formula & space group & system & method & LDA energy relative to the mixture of competing phases [meV/atom] \\
\hline
OsW$_{2}$B$_{2}$ & Pnnm, No. 58 & compare: mixture & LDA against the same mixture relaxed again & 40 \\
BaLaO & P4/nmm & compare: mixture & LDA against the same mixture relaxed again & 98 \\
Sc4Bi3Se & Cmmm & compare: mixture & LDA against the same mixture relaxed again & 40 \\
HfScGe$_{4}$ & Amm2, No. 38 & compare: mixture & LDA against the same mixture relaxed again & -44 \\